DFT results

Formula; Case; Functional; Remark; Result
orthorhombic (Pca2_1) Hf0.5Zr0.5O2(001) ferroelectric capacitor with W(110) electrodes at zero bias; 8 cation planes thick, ordered alloy, bcc W strained to fit the film, abrupt single-domain model, polarization counted from cubic fluorite, with 1/2 O removed for each outermost cation at its top interface, polarized away from the top interface; HSE06 band edges on the r2SCAN+rVV10 line-up; this method missed its lab check; "electron barrier (interface that the polarization points away from) 2.04 eV; electron barrier (interface that the polarization points toward) 2.34 eV; hole barrier (interface that the polarization points away from) 3.74 eV; hole barrier (interface that the polarization points toward) 3.44 eV"
(0001)-oriented wurtzite-type Al0.67Sc0.33N between Re(0001) electrodes at zero bias; 8 cation planes thick, ordered alloy with zigzag chains of the rarer cation, hcp Re strained to fit the film, abrupt single-domain model; PBEsol in Quantum ESPRESSO on r2SCAN+rVV10 geometries; the same calculation in HSE06 missed its lab check; "electron barrier (interface that the polarization points away from) 0.95 eV; electron barrier (interface that the polarization points toward) 1.07 eV; hole barrier (interface that the polarization points away from) 1.90 eV; hole barrier (interface that the polarization points toward) 1.78 eV"
a shorted capacitor of polar (Pca21) ZrO2 (001) between N-ended VN(111) electrodes; 8 cation planes thick, rock-salt VN strained to fit the film, abrupt single-domain model, polarization counted from cubic fluorite; PBEsol on r2SCAN+rVV10 geometries; "the same calculation in HSE06 missed its lab check; the electrode is strained by up to 5.0%; an electrode reconstructed"; "electron barrier (interface that the polarization points away from) 1.77 eV; electron barrier (interface that the polarization points toward) 2.22 eV; hole barrier (interface that the polarization points away from) 2.11 eV; hole barrier (interface that the polarization points toward) 1.66 eV"
a shorted capacitor of tetragonal (P42/nmc) ZrO2 (100) between W(110) electrodes; 8 cation planes thick, clamped to the polar phase's lattice, pseudocubic indices, fourfold axis in the plane along the polar phase's long axis, bcc W strained to fit the film, abrupt single-domain model; r2SCAN+rVV10; the same calculation in HSE06 missed its lab check; "electron barrier (mean of both interfaces) 0.91 eV; hole barrier (mean of both interfaces) 3.74 eV"
a shorted capacitor of polar (Pca21) ZrO2 (111) between Pt(111) electrodes; 6 cation planes thick, fcc Pt strained to fit the film, abrupt single-domain model, polarization counted from cubic fluorite; PBEsol with a finer k-mesh on r2SCAN+rVV10 geometries; the same calculation in HSE06 missed its lab check; "electron barrier (interface that the polarization points away from) 1.98 eV; electron barrier (interface that the polarization points toward) 1.91 eV; hole barrier (interface that the polarization points away from) 1.83 eV; hole barrier (interface that the polarization points toward) 1.90 eV"
short-circuited VN(001)/PbTiO3(001)/VN(001) heterostructure with PbTiO3 in the tetragonal P4mm phase; 17 cation planes thick, ending in PbO, rock-salt VN strained to fit the film, abrupt single-domain model; r2SCAN+rVV10; "the same calculation in HSE06 missed its lab check; the electrode is strained by up to 5.3%; carriers spilled into the film in r2SCAN+rVV10, so barriers and fields reflect a pinned band edge, not the interface"; "electron barrier (interface that the polarization points away from) -0.10 eV; electron barrier (interface that the polarization points toward) -0.03 eV; hole barrier (interface that the polarization points away from) 2.16 eV; hole barrier (interface that the polarization points toward) 2.08 eV"
short-circuited RhAl/PbTiO3/RhAl (001) heterostructure with Rh-terminated RhAl and with PbTiO3 in the tetragonal P4mm phase; 17 cation planes thick, ending in TiO2, CsCl-type RhAl strained to fit the film, abrupt single-domain model; LDA on r2SCAN+rVV10 geometries; "the same calculation in HSE06 missed its lab check; the electrode is strained by up to 7.8%; carriers spilled into the film in r2SCAN+rVV10, so barriers and fields reflect a pinned band edge, not the interface"; "electron barrier (interface that the polarization points away from) 0.60 eV; electron barrier (interface that the polarization points toward) -0.31 eV; hole barrier (interface that the polarization points away from) 0.99 eV; hole barrier (interface that the polarization points toward) 1.90 eV"
short-circuited TaN(111)/Al0.75Sc0.25N(0001)/TaN(111) capacitor with a wurtzite film and N-terminated electrodes; 8 cation planes thick, ordered alloy with zigzag chains of the rarer cation, rock-salt TaN strained to fit the film, abrupt single-domain model; RPBE on r2SCAN+rVV10 geometries; "the same calculation in HSE06 missed its lab check; an electrode reconstructed"; "electron barrier (interface that the polarization points away from) 1.63 eV; electron barrier (interface that the polarization points toward) 2.02 eV; hole barrier (interface that the polarization points away from) 2.23 eV; hole barrier (interface that the polarization points toward) 1.84 eV"
short-circuited TiC(111)/Al0.67Sc0.33N(0001)/TiC(111) capacitor with a wurtzite film and Ti-terminated electrodes; 8 cation planes thick, ordered alloy with zigzag chains of the rarer cation, rock-salt TiC strained to fit the film, abrupt single-domain model; LDA on r2SCAN+rVV10 geometries; "the same calculation in HSE06 missed its lab check; the electrode is strained by up to 7.1%; a band edge is near the Fermi level in r2SCAN+rVV10, so carriers may spill into the film"; "electron barrier (interface that the polarization points away from) 0.45 eV; electron barrier (interface that the polarization points toward) 0.09 eV; hole barrier (interface that the polarization points away from) 2.22 eV; hole barrier (interface that the polarization points toward) 2.58 eV"
short-circuited VN(001)/KNbO3(001)/VN(001) heterostructure with KNbO3 in the tetragonal P4mm phase; 17 cation planes thick, ending in KO, rock-salt VN strained to fit the film, abrupt single-domain model, polarity named as it started; LDA on r2SCAN+rVV10 geometries; "the same calculation in HSE06 missed its lab check; the film lost most of its polarization as it relaxed; carriers spilled into the film in r2SCAN+rVV10, so barriers and fields reflect a pinned band edge, not the interface; rough, as the potential in the film isn't linear"; "electron barrier (interface that the polarization points away from) -0.55 eV; electron barrier (interface that the polarization points toward) -0.58 eV; hole barrier (interface that the polarization points away from) 2.03 eV; hole barrier (interface that the polarization points toward) 2.05 eV"
short-circuited VN(111)/Al0.67Sc0.33N(0001)/VN(111) capacitor with a wurtzite film and N-terminated electrodes; 8 cation planes thick, ordered alloy with zigzag chains of the rarer cation, rock-salt VN strained to fit the film, abrupt single-domain model; HSE06 band edges on the r2SCAN+rVV10 line-up; "this method missed its lab check; an electrode reconstructed; sensitive to spin"; "electron barrier (interface that the polarization points away from) 2.63 eV; electron barrier (interface that the polarization points toward) 2.57 eV; hole barrier (interface that the polarization points away from) 1.48 eV; hole barrier (interface that the polarization points toward) 1.53 eV"
a shorted capacitor of wurtzite AlN (0001) between O-ended IrO2(101) electrodes; 8 cation planes thick, rutile IrO2 strained to fit the film, single domain; TASK on r2SCAN+rVV10 geometries; "the same calculation in HSE06 missed its lab check; an electrode reconstructed; an interface reacted"; "electron barrier (interface that the polarization points away from) 4.38 eV; electron barrier (interface that the polarization points toward) 3.95 eV; hole barrier (interface that the polarization points away from) 1.62 eV; hole barrier (interface that the polarization points toward) 2.04 eV"
orthorhombic (Pca2_1) Hf0.5Zr0.5O2(001) ferroelectric capacitor with Ti-terminated TiN(111) electrodes at zero bias; 8 cation planes thick, ordered alloy, rock-salt TiN strained to fit the film, abrupt single-domain model, polarization counted from cubic fluorite, with 1/2 F added for each outermost cation at its top interface, polarized toward the top interface; RPBE on r2SCAN+rVV10 geometries; "the same calculation in HSE06 missed its lab check; sensitive to spin"; "electron barrier (interface that the polarization points away from) 0.83 eV; electron barrier (interface that the polarization points toward) 0.67 eV; hole barrier (interface that the polarization points away from) 3.34 eV; hole barrier (interface that the polarization points toward) 3.50 eV"
shorted MIM structure of (001)-oriented P4mm BaTiO3 with (110)-oriented, oxygen-terminated RuO2 plates; 11 cation planes thick, ending in TiO2, rutile RuO2 strained to fit the film, abrupt single-domain model; HSE06 band edges on the r2SCAN+rVV10 line-up; "this method missed its lab check; sensitive to spin"; "electron barrier (interface that the polarization points away from) 1.43 eV; electron barrier (interface that the polarization points toward) 1.43 eV; hole barrier (interface that the polarization points away from) 1.86 eV; hole barrier (interface that the polarization points toward) 1.86 eV"
CoSi2(001)/Pca2_1-Hf0.5Zr0.5O2(001)/CoSi2(001) junction in short circuit with Si termination of both electrodes; 16 cation planes thick, ordered alloy, fluorite-type CoSi2 strained to fit the film, abrupt single-domain model, polarization counted from cubic fluorite; TASK on r2SCAN+rVV10 geometries; "the same calculation in HSE06 missed its lab check; the electrode is strained by up to 5.1%"; "electron barrier (interface that the polarization points away from) 1.88 eV; electron barrier (interface that the polarization points toward) 1.88 eV; hole barrier (interface that the polarization points away from) 3.44 eV; hole barrier (interface that the polarization points toward) 3.43 eV"
short-circuited RuAl/BaTiO3/RuAl (001) heterostructure with Ru-terminated RuAl and with BaTiO3 in the tetragonal P4mm phase; 16 cation planes thick, ending in TiO2 below and BaO above, CsCl-type RuAl strained to fit the film, abrupt single-domain model, polarized away from the top interface; HSE06 band edges on the r2SCAN+rVV10 line-up; "this method missed its lab check; the electrode is strained by up to 5.9%; carriers spilled into the film in r2SCAN+rVV10, so barriers and fields reflect a pinned band edge, not the interface"; "electron barrier (interface that the polarization points away from) 0.28 eV; electron barrier (interface that the polarization points toward) 0.35 eV; hole barrier (interface that the polarization points away from) 3.05 eV; hole barrier (interface that the polarization points toward) 2.99 eV"
w-Zn0.67Mg0.33O(0001) capacitor (Al(111) electrodes, shorted, V = 0); 8 cation planes thick, ordered alloy with zigzag chains of the rarer cation, fcc Al strained to fit the film, single domain; HSE06 band edges on the r2SCAN+rVV10 line-up; "this method missed its lab check; an electrode reconstructed; an interface reacted; carriers spilled into the film in r2SCAN+rVV10, so barriers and fields reflect a pinned band edge, not the interface"; "electron barrier (interface that the polarization points away from) 0.09 eV; electron barrier (interface that the polarization points toward) 0.08 eV; hole barrier (interface that the polarization points away from) 3.35 eV; hole barrier (interface that the polarization points toward) 3.36 eV"
a shorted capacitor of polar (Pca21) Hf0.5Zr0.5O2 (001) between Mo(110) electrodes; 8 cation planes thick, ordered alloy, bcc Mo strained to fit the film, abrupt single-domain model, polarization counted from cubic fluorite, with 1/2 O removed and 1/2 F added for each outermost cation at its top interface, polarized toward the top interface; HSE06 band edges on the r2SCAN+rVV10 line-up; this method missed its lab check; "electron barrier (interface that the polarization points away from) 2.08 eV; electron barrier (interface that the polarization points toward) 1.95 eV; hole barrier (interface that the polarization points away from) 3.69 eV; hole barrier (interface that the polarization points toward) 3.82 eV"
orthorhombic (Pca2_1) Hf0.5Zr0.5O2(001) ferroelectric capacitor with Ta-terminated TaN(111) electrodes at zero bias; 6 cation planes thick, ordered alloy, rock-salt TaN strained to fit the film, abrupt single-domain model, polarization counted from cubic fluorite; PBEsol with a finer k-mesh on r2SCAN+rVV10 geometries; "the same calculation in HSE06 missed its lab check; the film is so thin that its interfaces distort its middle; an electrode reconstructed"; "electron barrier (interface that the polarization points away from) 0.87 eV; electron barrier (interface that the polarization points toward) 1.40 eV; hole barrier (interface that the polarization points away from) 3.23 eV; hole barrier (interface that the polarization points toward) 2.70 eV"
a shorted capacitor of wurtzite AlN (0001) between W(110) electrodes; 6 cation planes thick, bcc W strained to fit the film, abrupt single-domain model; TASK on r2SCAN+rVV10 geometries; "the same calculation in HSE06 missed its lab check; the film is so thin that its interfaces distort its middle"; "electron barrier (interface that the polarization points away from) 2.84 eV; electron barrier (interface that the polarization points toward) 3.75 eV; hole barrier (interface that the polarization points away from) 3.20 eV; hole barrier (interface that the polarization points toward) 2.29 eV"
tetragonal (P4mm) PbZr0.5Ti0.5O3(001) sandwiched between short-circuited Pt(001) electrodes; 17 cation planes thick, ending in (Zr,Ti)O2, ordered alloy, fcc Pt strained to fit the film, abrupt single-domain model; TASK on r2SCAN+rVV10 geometries; the same calculation in HSE06 missed its lab check; "electron barrier (interface that the polarization points away from) 1.79 eV; electron barrier (interface that the polarization points toward) 1.28 eV; hole barrier (interface that the polarization points away from) 1.62 eV; hole barrier (interface that the polarization points toward) 2.13 eV"
w-AlN(0001) capacitor (Al(001) electrodes, shorted, V = 0); 8 cation planes thick, fcc Al strained to fit the film, abrupt single-domain model; RPBE on r2SCAN+rVV10 geometries; "the same calculation in HSE06 missed its lab check; an electrode reconstructed"; "electron barrier (interface that the polarization points away from) 1.93 eV; electron barrier (interface that the polarization points toward) 1.96 eV; hole barrier (interface that the polarization points away from) 2.41 eV; hole barrier (interface that the polarization points toward) 2.38 eV"
(0001)-oriented wurtzite-type Al0.75Sc0.25N between Hf(0001) electrodes at zero bias; 8 cation planes thick, ordered alloy with zigzag chains of the rarer cation, hcp Hf strained to fit the film, single domain; RPBE on r2SCAN+rVV10 geometries; "the same calculation in HSE06 missed its lab check; an interface reacted"; "electron barrier (interface that the polarization points away from) 0.90 eV; electron barrier (interface that the polarization points toward) 1.64 eV; hole barrier (interface that the polarization points away from) 2.88 eV; hole barrier (interface that the polarization points toward) 2.14 eV"
w-AlN(0001) capacitor (Pt(111) electrodes, shorted, V = 0); 16 cation planes thick, fcc Pt strained to fit the film, abrupt single-domain model; RPBE on r2SCAN+rVV10 geometries; "the same calculation in HSE06 missed its lab check; an electrode reconstructed"; "electron barrier (interface that the polarization points away from) 3.04 eV; electron barrier (interface that the polarization points toward) 3.03 eV; hole barrier (interface that the polarization points away from) 1.30 eV; hole barrier (interface that the polarization points toward) 1.31 eV"
w-Al0.67Sc0.33N(0001) capacitor (Al(111) electrodes, shorted, V = 0); 16 cation planes thick, ordered alloy with zigzag chains of the rarer cation, fcc Al strained to fit the film, abrupt single-domain model; LDA on r2SCAN+rVV10 geometries; "the same calculation in HSE06 missed its lab check; an electrode reconstructed"; "electron barrier (interface that the polarization points away from) 0.63 eV; electron barrier (interface that the polarization points toward) 0.78 eV; hole barrier (interface that the polarization points away from) 2.15 eV; hole barrier (interface that the polarization points toward) 1.99 eV"
a shorted capacitor of polar (Pca21) HfO2 (001) between Rh(111) electrodes; 8 cation planes thick, fcc Rh strained to fit the film, abrupt single-domain model, polarization counted from cubic fluorite; PBEsol with a finer k-mesh on r2SCAN+rVV10 geometries; "the same calculation in HSE06 missed its lab check; the electrode is strained by up to 5.8%"; "electron barrier (interface that the polarization points away from) 2.24 eV; electron barrier (interface that the polarization points toward) 2.62 eV; hole barrier (interface that the polarization points away from) 2.19 eV; hole barrier (interface that the polarization points toward) 1.81 eV"
a shorted capacitor of tetragonal (P4mm) PbTiO3 (001) between Cu(001) electrodes; 17 cation planes thick, ending in PbO, fcc Cu strained to fit the film, abrupt single-domain model; LDA on r2SCAN+rVV10 geometries; "the same calculation in HSE06 missed its lab check; the electrode is strained by up to 8.7%; a band edge is near the Fermi level in r2SCAN+rVV10, so carriers may spill into the film"; "electron barrier (interface that the polarization points away from) 1.11 eV; electron barrier (interface that the polarization points toward) 0.06 eV; hole barrier (interface that the polarization points away from) 0.49 eV; hole barrier (interface that the polarization points toward) 1.54 eV"
orthorhombic (Pca2_1) HfO2(001) ferroelectric capacitor with Al(111) electrodes at zero bias; 8 cation planes thick, fcc Al strained to fit the film, abrupt single-domain model, polarization counted from cubic fluorite; HSE06 band edges on the r2SCAN+rVV10 line-up; "this method missed its lab check; the electrode is strained by up to 7.3%"; "electron barrier (interface that the polarization points away from) 2.21 eV; electron barrier (interface that the polarization points toward) 2.26 eV; hole barrier (interface that the polarization points away from) 3.92 eV; hole barrier (interface that the polarization points toward) 3.87 eV"
a shorted capacitor of tetragonal (P4mm) BaTiO3 (001) between Al(001) electrodes; 16 cation planes thick, ending in TiO2 below and BaO above, fcc Al strained to fit the film, abrupt single-domain model, polarized toward the top interface, polarity named as it started; LDA on r2SCAN+rVV10 geometries; "the same calculation in HSE06 missed its lab check; the film lost most of its polarization as it relaxed; an electrode reconstructed; carriers spilled into the film in r2SCAN+rVV10, so barriers and fields reflect a pinned band edge, not the interface; rough, as the potential in the film isn't linear"; "electron barrier (interface that the polarization points away from) -0.22 eV; electron barrier (interface that the polarization points toward) -0.61 eV; hole barrier (interface that the polarization points away from) 1.93 eV; hole barrier (interface that the polarization points toward) 2.31 eV"
w-Al0.67Sc0.33N(0001) capacitor (Mo(110) electrodes, shorted, V = 0); 8 cation planes thick, ordered alloy with zigzag chains of the rarer cation, bcc Mo strained to fit the film, abrupt single-domain model, with 1 N added for each outermost cation at its top interface, polarized away from the top interface; PBEsol with a finer k-mesh on r2SCAN+rVV10 geometries; "the same calculation in HSE06 missed its lab check; an electrode reconstructed"; "electron barrier (interface that the polarization points away from) 1.79 eV; electron barrier (interface that the polarization points toward) 1.05 eV; hole barrier (interface that the polarization points away from) 0.87 eV; hole barrier (interface that the polarization points toward) 1.61 eV"
short-circuited metal-insulator-metal stack of hexagonal wurtzite AlN(0001) with VO2-terminated SrVO3(001) on both sides; 8 cation planes thick, cubic perovskite SrVO3 strained to fit the film, abrupt single-domain model; PBEsol with a finer k-mesh on r2SCAN+rVV10 geometries; "the same calculation in HSE06 missed its lab check; an electrode reconstructed; sensitive to spin"; "electron barrier (interface that the polarization points away from) 2.94 eV; electron barrier (interface that the polarization points toward) 1.42 eV; hole barrier (interface that the polarization points away from) 1.23 eV; hole barrier (interface that the polarization points toward) 2.75 eV"
short-circuited NbN(111)/Al0.75Y0.25N(0001)/NbN(111) capacitor with a wurtzite film and N-terminated electrodes; 8 cation planes thick, ordered alloy with zigzag chains of the rarer cation, rock-salt NbN strained to fit the film, abrupt single-domain model; PBEsol with a finer k-mesh on r2SCAN+rVV10 geometries; "the same calculation in HSE06 missed its lab check; the electrode is strained by up to 7.4%; an electrode reconstructed"; "electron barrier (interface that the polarization points away from) 1.89 eV; electron barrier (interface that the polarization points toward) 1.60 eV; hole barrier (interface that the polarization points away from) 0.88 eV; hole barrier (interface that the polarization points toward) 1.17 eV"